| Formula | Symmetry | Theory | Calculated E_gap [eV] |
|---|---|---|---|
| InSb31O48 | P1 | r²SCANh | 2.96 |
| RuCoP2 | P21/m | r2SCAN | 0.00 |
| InSbO3 | R-3 | HSE06 | 4.08 |
| AlBe4Si2C4N | P3m1 | HSE06 | 2.13 |